Pd$_3$AuBi$_2$Sb$_6$ (space group #148) by DFT-r2SCAN → average Bader volume of Pd 20.2 Å^3, average Bader volume of Au 24.1 Å^3, average Bader volume of Bi 26.6 Å^3, average Bader volume of Sb 25.7 Å^3
BaSb2O6 (space group Fddd) by DFT-r2SCAN → average Bader volume of Ba 25.0 Å^3, average Bader volume of Sb 9.5 Å^3, average Bader volume of O 15.8 Å^3
Ag3 Br7 Ce1 (space group Cm) by r²SCAN+rVV10 → average Bader volume of Ag 22.0 Å^3, average Bader volume of Ce 19.1 Å^3, average Bader volume of Br 35.4 Å^3
Zr$_4$Nb$_2$C$_3$Bi$_3$ (space group #15) by DFT-r2SCAN → average Bader volume of Zr 14.0 Å^3, average Bader volume of Nb 14.9 Å^3, average Bader volume of C 14.4 Å^3, average Bader volume of Bi 29.5 Å^3
Fe$_2$Rh$_5$Pd (space group #139) by DFT-r2SCAN → average Bader volume of Fe 10.0 Å^3, average Bader volume of Rh 14.9 Å^3, average Bader volume of Pd 14.6 Å^3
Hf2CoGa (space group P21/m) by DFT-r2SCAN → average Bader volume of Hf 15.0 Å^3, average Bader volume of Co 18.7 Å^3, average Bader volume of Ga 20.4 Å^3
C$_6$H$_{10}$CuLi$_2$O$_{11}$ (space group #2) by r²SCAN+rVV10 → average Bader volume of Li 3.1 Å^3, average Bader volume of Cu 10.3 Å^3, average Bader volume of H 3.5 Å^3, average Bader volume of C 6.1 Å^3, average Bader volume of O 16.1 Å^3
Ga$_5$Al (space group #65) by DFT-r2SCAN → average Bader volume of Ga 18.0 Å^3, average Bader volume of Al 14.3 Å^3
BaCaIn₂I₆ (space group No. 146) by r²SCAN+rVV10 → average Bader volume of Ba 29.7 Å^3, average Bader volume of Ca 14.8 Å^3, average Bader volume of In 33.8 Å^3, average Bader volume of I 55.6 Å^3
Zr$_5$Si$_3$S (space group #193) by DFT-r2SCAN → average Bader volume of Zr 14.9 Å^3, average Bader volume of Si 23.9 Å^3, average Bader volume of S 18.1 Å^3
Cs$_2$LiSrBr$_5$ (space group #36) by r²SCAN+rVV10 → average Bader volume of Cs 38.7 Å^3, average Bader volume of Li 4.1 Å^3, average Bader volume of Sr 19.7 Å^3, average Bader volume of Br 45.7 Å^3
Ti5Al2Sn (space group I4/mcm) by DFT-r2SCAN → average Bader volume of Ti 13.8 Å^3, average Bader volume of Al 21.3 Å^3, average Bader volume of Sn 28.8 Å^3
Ag$_2$VSe$_4$ (space group #111) by r²SCAN+rVV10 → average Bader volume of Ag 22.9 Å^3, average Bader volume of V 10.3 Å^3, average Bader volume of Se 33.2 Å^3
SrIrGa (space group #187) by DFT-r2SCAN → average Bader volume of Sr 19.3 Å^3, average Bader volume of Ir 32.0 Å^3, average Bader volume of Ga 19.7 Å^3
Zr$_3$NiPd$_3$As$_4$ (space group #6) by DFT-r2SCAN → average Bader volume of Zr 14.0 Å^3, average Bader volume of Ni 13.7 Å^3, average Bader volume of Pd 18.5 Å^3, average Bader volume of As 21.1 Å^3
BaIrGeBi (space group #129) by r²SCAN+rVV10 → average Bader volume of Ba 28.1 Å^3, average Bader volume of Ir 22.4 Å^3, average Bader volume of Ge 22.2 Å^3, average Bader volume of Bi 36.9 Å^3
Y5ZrPt6 (space group Immm) by DFT-r2SCAN → average Bader volume of Y 14.6 Å^3, average Bader volume of Zr 12.9 Å^3, average Bader volume of Pt 27.3 Å^3
NbSeF9 (space group R3) by r²SCAN+rVV10 → average Bader volume of Nb 8.5 Å^3, average Bader volume of Se 11.1 Å^3, average Bader volume of F 15.0 Å^3
VCuZn6 (space group P4/mmm) by DFT-r2SCAN → average Bader volume of V 12.0 Å^3, average Bader volume of Cu 13.3 Å^3, average Bader volume of Zn 14.0 Å^3
MnRh4 (space group I4/m) by DFT-r2SCAN → average Bader volume of Mn 9.9 Å^3, average Bader volume of Rh 14.7 Å^3
Ta4BP (space group P4/mcc) by DFT-r2SCAN → average Bader volume of Ta 14.9 Å^3, average Bader volume of B 11.3 Å^3, average Bader volume of P 15.8 Å^3
As2 K3 S8 Sm1 (space group C2/c) by r²SCAN+rVV10 → average Bader volume of K 21.6 Å^3, average Bader volume of Sm 17.6 Å^3, average Bader volume of As 13.9 Å^3, average Bader volume of S 32.6 Å^3
sodium aluminum double tungstate (space group #15) by DFT-r2SCAN → average Bader volume of Na 8.8 Å^3, average Bader volume of Al 3.2 Å^3, average Bader volume of W 11.3 Å^3, average Bader volume of O 16.5 Å^3
Cu$_6$Zn$_5$Ga (space group #65) by DFT-r2SCAN → average Bader volume of Cu 12.7 Å^3, average Bader volume of Zn 12.2 Å^3, average Bader volume of Ga 13.4 Å^3